Computed values

DFT (PBEsol) gives TaCuGeSi (P4/nmm, No. 129) (remark: without LO-TO splitting) a top zone-centre optical mode of 347 cm-1.
DFT (PBEsol) predicts that TiS (P63/mmc) (-3.6% uniaxial strain along [1-100]) (remark: without LO-TO splitting) has a top zone-centre optical mode of 367 cm-1.
r2SCAN meta-GGA predicts that Co₇Ag intermetallic (Fm-3m, No. 225) (in the Co₇Cu lattice) (remark: without LO-TO splitting) has a top zone-centre optical mode of 349 cm-1.
PET-MAD-S 1.6 (machine-learned potential) predicts that Au2InGaO4 (P-6m2) (remark: without LO-TO splitting) has a top zone-centre optical mode of 677 cm-1.
Stillinger-Weber (force field) predicts that Hg₂Zn₄S₅Se (R3m, No. 160) (under biaxial strain of -1% in the (0001) plane) (remark: without LO-TO splitting) has a top zone-centre optical mode of 459 cm-1.
MACE-MPA-0 (machine-learned potential) predicts that NbPtCu₄ intermetallic (F-43m, No. 216) (under biaxial strain of -0.8% in the (110) plane) (remark: without LO-TO splitting) has a top zone-centre optical mode of 330 cm-1.
r2SCAN+D3(BJ) gives O1-nickel dioxide (P-3m1, No. 164) (shear strain of +3.6% between the [1-100] and [0001] directions) (remark: without LO-TO splitting) a top zone-centre optical mode of 683 cm-1.
DFT (PBEsol) predicts that aluminum indium nitride (AlIn₃N₄) (Pm-3m, No. 221) (remark: without LO-TO splitting) has a top zone-centre optical mode of 540 cm-1.